r2SCAN meta-GGA gives Mo (space group Im-3m, no. 229) ([111] tensile test at a constant confining pressure of 4 GPa, other stresses relaxed, stress and strain measured from the hydrostatically compressed state) a d(Mo–Mo) (most elongated Mo–Mo bond, tensile strain ε = 0%) of 2.716 angstrom, a d(Mo–Mo) (most elongated Mo–Mo bond, tensile strain ε = 1%) of 2.743 angstrom, a d(Mo–Mo) (most elongated Mo–Mo bond, tensile strain ε = 2.5%) of 2.784 angstrom, a d(Mo–Mo) (most elongated Mo–Mo bond, tensile strain ε = 5%) of 2.852 angstrom, a d(Mo–Mo) (most elongated Mo–Mo bond, tensile strain ε = 7.5%) of 2.920 angstrom and a d(Mo–Mo) (most elongated Mo–Mo bond, tensile strain ε = 10%) of 2.988 angstrom.